Computed values

compound	symmetry	system	experiment	method	remark	calculated bandgap [eV]
C₃HfSi₃Ta₅	Cm, #8	biaxial ε_∥ = -3%, (001) plane	-	PBEsol	-	0.00
Al₂InP₃	Pmm2, #25	-	-	HSE06@PBE	-	2.17
CMg₃Te	Pm3̄m, #221	biaxial ε_∥ = +1.2%, (001) plane	-	GW (G0W0@PBE)	-	1.10
GeO₄Sn	Cmmm, #65	-	-	GW (G0W0@PBEsol)	-	2.67
LaO₃Y	P3m1, #156	-	-	r2SCAN	-	4.47
Se₅Te	C2, #5	biaxial ε_∥ = +1.5%, (010) plane	-	LDA	-	0.15
NbTe₄W	P6̄m2, #187	-3% (0001) biaxial strain, out-of-plane dimension fixed	-	r2SCAN	-	0.00
Co₂FeMn	P4mm, #99	uniaxially strained by +1% along [100]	-	WC	doubtful	0.00
NbW3S2Se6	P3m1	-	-	r²SCAN+rVV10	-	0.00
InN	F4̄3m, #216	under 4.5 GPa	InN (zincblende, F-43m) at ambient pressure: band gap = 0.61 eV (direct)	PBE0	-	1.15
HfO₉Pb₃TiZr	P3m1, #156	biaxial ε_∥ = -1%, (0001) plane	-	PBE0	-	4.79
2H delafossite AlAuO₂	-	-	-	HSE06	-	1.73